Simulation summary

1. tetragonal TaMo₄ [I4/mmm]: r2SCAN density of states within about 0.4 eV of the Fermi level 0.447 states/eV per atom
2. rhombohedral La₆Ir₂CoAu [R3], Pt_Ir defect (next to 1 Co and 6 La), 1/6 substitution: mBEEF density of states within about 0.4 eV of the Fermi level 0.835 states/eV per atom
3. Fe2CoGe [F-43m], Ga substituting for Co, 1 in 8: vdW-DF2 density of states within about 0.4 eV of the Fermi level 0.738 states/eV per atom, spin polarisation near the Fermi level -12.57 %, net spin moment of the cell 40.64 μB, largest spin moment on one atom 2.654 μB
4. hexagonal Mg₅Au₃ [P6₃/mcm]: rev-vdW-DF2 (remark: doubtful) density of states within about 0.4 eV of the Fermi level 0.328 states/eV per atom
5. tetragonal MnFe₃Al₄ [P4/mmm], Ni_Fe defect (site 2 of 2), 1/12 substitution: r2SCAN (remark: doubtful: the cells may be in different spin or electronic states, so their differences needn't come from the stated change) density of states within about 0.4 eV of the Fermi level 0.586 states/eV per atom, spin polarisation near the Fermi level -36.46 %, net spin moment of the cell 23.68 μB, largest spin moment on one atom 3.401 μB
6. spinel Mg₂VO₄, Pd_V defect, 1/4 substitution: LDA density of states within about 0.4 eV of the Fermi level 0.485 states/eV per atom, spin polarisation near the Fermi level 28.17 %, net spin moment of the cell 1.242 μB, largest spin moment on one atom 0.472 μB
7. Ca3LaTi4O12 [Pm]: r2SCAN+D3(BJ)-ATM density of states within about 0.4 eV of the Fermi level 0.211 states/eV per atom
8. Y4As3Sb [Cmmm]: HSE12s density of states within about 0.4 eV of the Fermi level 0.081 states/eV per atom
9. hexagonal Sr₅InGa₅ [P-6m2], La_Sr defect (5-fold site), 1/15 substitution: r2SCAN+D3(BJ)+SOC density of states within about 0.4 eV of the Fermi level 0.470 states/eV per atom
10. La5ZnPb3 [P63/mcm]: PBEsol density of states within about 0.4 eV of the Fermi level 1.134 states/eV per atom, shear modulus (Hill average) 21.22 GPa, Young's modulus (Hill average) 55.85 GPa, elastic constant C11 93.55 GPa, elastic constant C12 49.48 GPa, elastic constant C13 27.19 GPa
11. hexagonal Ti₃Se₄ [P6₃/m], Br_Se defect (4-fold site), 1/16 substitution: GFN1-xTB (tight binding) density of states within about 0.4 eV of the Fermi level 2.906 states/eV per atom
12. hexagonal Zr₅CoSb₃ [P6₃/mcm]: LDA density of states within about 0.4 eV of the Fermi level 0.738 states/eV per atom
13. epsilon-Ti2N [P42/mnm]: r2SCAN density of states within about 0.4 eV of the Fermi level 0.468 states/eV per atom
14. orthorhombic Zr₂Ni₂GeSb [Fdd2]: r2SCAN+rVV10+SOC density of states within about 0.4 eV of the Fermi level 0.389 states/eV per atom
15. tetragonal Zr₄NiZn₃ [P4/mmm]: PBEsol density of states within about 0.4 eV of the Fermi level 0.778 states/eV per atom
16. trigonal ordered Hf₁.₅Zr₀.₅CS [P3m1], Sn_Zr defect, 1/4 substitution: r2SCAN density of states within about 0.4 eV of the Fermi level 0.228 states/eV per atom
17. cubic NbNi₂ [Fd-3m]: OFR2 density of states within about 0.4 eV of the Fermi level 1.422 states/eV per atom
18. rhombohedral Zr₃Ti₃NbN₇ [R3m], Hf_Zr defect (site 2 of 3), doped with 11.1% hafnium: r2SCAN density of states within about 0.4 eV of the Fermi level 0.383 states/eV per atom
19. hexagonal NbAu₂ [P6/mmm], Sn_Au defect, 1/18 substitution: r2SCAN+rVV10 density of states within about 0.4 eV of the Fermi level 0.549 states/eV per atom
20. hexagonal Sc₃Ru₂In₃ [P-62m], Ga_In defect, 1/9 substitution: mTASK density of states within about 0.4 eV of the Fermi level 0.571 states/eV per atom
21. tetragonal MnFe₄PdNi₄ [P4mm]: r2SCAN density of states within about 0.4 eV of the Fermi level 0.662 states/eV per atom, spin polarisation near the Fermi level -56.17 %, largest spin moment on one atom 3.829 μB
22. hexagonal Sc₄SnBiN₂ [P-6m2], O_N defect, 1/8 substitution: r2SCAN density of states within about 0.4 eV of the Fermi level 0.448 states/eV per atom
23. hexagonal YCu₃Al₂ [P6/mmm]: r2SCAN density of states within about 0.4 eV of the Fermi level 0.421 states/eV per atom
24. Ti6CN3 [P21/m]: PBEsol density of states within about 0.4 eV of the Fermi level 0.472 states/eV per atom, shear modulus (Hill average) 121.9 GPa, Young's modulus (Hill average) 309.0 GPa, Poisson's ratio (Hill average) 0.267, longitudinal speed of sound in a polycrystal 8.586 km/s, transverse speed of sound in a polycrystal 4.838 km/s